Simulation summary

We ran DD-r2SCANH with spin-orbit coupling on pseudo-scheelite CsReO4 and found that its DD-r²SCANH direct–fundamental gap difference Eg,dir − Eg is 0.02 eV.
When Zn(OH)Br [Pna21] is calculated with DD-r2SCANH with spin-orbit coupling, the DD-r²SCANH direct–fundamental gap difference Eg,dir − Eg is 0.00 eV.
We ran DD-r2SCANH with spin-orbit coupling on HgCdGeTe4 [I-4] and found that its DD-r²SCANH direct–fundamental gap difference Eg,dir − Eg is 0.00 eV.
We ran DD-r2SCANH with spin-orbit coupling on K3TlF4 [R3m] and found that its DD-r²SCANH direct–fundamental gap difference Eg,dir − Eg is 0.02 eV.
When ordered Hg0.5Zn0.5S2C2N2 [I-4] is calculated with DD-r2SCANH with spin-orbit coupling, the DD-r²SCANH direct–fundamental gap difference Eg,dir − Eg is 0.32 eV.
When zirconium chloride (ZrCl2) [P63/mmc] is calculated with DD-r2SCANH with spin-orbit coupling, the DD-r²SCANH direct–fundamental gap difference Eg,dir − Eg is 0.59 eV.
When Na2TlAs5S9 [P1] is calculated with DD-r2SCANH with spin-orbit coupling, the DD-r²SCANH direct–fundamental gap difference Eg,dir − Eg is 0.19 eV.
When potassium barium niobium oxide (KBaNbO4) [Pnma] is calculated with DD-r2SCANH with spin-orbit coupling, the DD-r²SCANH direct–fundamental gap difference Eg,dir − Eg is 0.00 eV.